Simulation summary

Q: What does HSE give for Ba2EuCaMg2 (space group I4/mmm) (remark: not the ground state)?
A: The formation energy per atom is -0.04 eV per atom.

Task: estimate the r2SCAN-L result for Cs5HF4 (space group C2/m).
Answer: formation energy per atom -2.25 eV per atom

Task: estimate the GGA-PBEsol result for TaSi (space group I41md).
Answer: formation energy per atom -0.18 eV per atom

Q: What does PET-OMAD-S+D3(BJ) (machine-learned potential) give for BaRbSbCl6 (space group P312) (remark: doubtful: it relaxed to a cell whose proportions differ from the given one's by over 8%)?
A: The formation energy per atom is -1.76 eV per atom.

Task: estimate the PET-MAD-S 1.6 (machine-learned potential) result for Ga3Pt2Y (space group P6/mmm).
Answer: formation energy per atom -0.88 eV per atom

Q: What does PET-OMat-S (machine-learned potential) give for TiMgSe3 (space group R-3)?
A: The formation energy per atom is -1.07 eV per atom.

Q: What does r²SCAN give for In2Cu2Sr (space group I4/mmm)?
A: The formation energy per atom is -0.25 eV per atom.

Task: estimate the r2SCAN+D3(BJ) result for V3S3SeTe2 (space group Cm).
Answer: formation energy per atom -0.82 eV per atom

Q: What does r²SCAN give for Al4Pt2GaGe (space group P-6m2)?
A: The formation energy per atom is -0.34 eV per atom.

Task: estimate the MACE-MPA-0 (machine-learned potential) result for WSi2C3 (space group P63mc).
Answer: formation energy per atom 0.02 eV per atom

Task: estimate the r2SCAN+rVV10 result for InHf2C (space group R-3m).
Answer: formation energy per atom -0.85 eV per atom

Task: estimate the r²SCAN result for Pt2NaSe3 (space group R-3m).
Answer: formation energy per atom -0.67 eV per atom

Task: estimate the PET-OMat-S (machine-learned potential) result for Cs2Au2TeSe5 (space group C2).
Answer: formation energy per atom -0.51 eV per atom

Task: estimate the DFT-LDA result for AlGa2As3 (space group P-3m1).
Answer: formation energy per atom -0.13 eV per atom

Task: estimate the HSE result for Lu3LaSe4F4 (space group Imm2).
Answer: formation energy per atom -3.03 eV per atom

Q: What does GGA-PBEsol give for RuAgO4 (space group I-4)?
A: The formation energy per atom is -0.52 eV per atom.

Q: What does BEEF-vdW give for Nb3TiCN3 (space group P4mm) (remark: doubtful: it includes the strain energy of another functional's geometry)?
A: The formation energy per atom is -1.01 eV per atom.

Q: What does SevenNet-0 (machine-learned potential) give for Zn2Fe (space group Cmcm) (remark: doubtful: it relaxed to a cell whose proportions differ from the given one's by over 8%)?
A: The formation energy per atom is -0.04 eV per atom.

Task: estimate the r2SCAN+D3(BJ)-ATM result for Ca2HgF6 (space group Immm).
Answer: formation energy per atom -3.39 eV per atom

Task: estimate the PET-OMat-S (machine-learned potential) result for Ga2Al5As2Sb5 (space group R3m).
Answer: formation energy per atom -0.21 eV per atom

Task: estimate the GGA-PBEsol result for BaSr3Zn2As2Sb2 (space group Pm).
Answer: formation energy per atom -0.86 eV per atom

Q: What does r²SCAN give for Pb5SrS6 (space group C2/m)?
A: The formation energy per atom is -0.99 eV per atom.

Task: estimate the r²SCAN result for AlGaPSb (space group I212121).
Answer: formation energy per atom -0.36 eV per atom

Task: estimate the r²SCAN result for AgLuOS (space group Cmme).
Answer: formation energy per atom -2.12 eV per atom